Calculated properties

Formula; Symmetry; Method; Result
AlAsSe3; C2/m; r²SCAN+rVV10; elastic stiffness constant C46 6.4 GPa
Sc5Cu2Al4; #55; r2SCAN; "number of electrons in occupied 3d states per Sc atom 1.9; barycentre of the filled part of the Sc 3d band referenced to the Fermi energy -1.79 eV; number of electrons in occupied 3d states per Cu atom 9.6; barycentre of the filled part of the Cu 3d band referenced to the Fermi energy -3.75 eV; number of electrons in occupied 3p states per Al atom 2.6; barycentre of the filled part of the Al 3p band referenced to the Fermi energy -2.43 eV"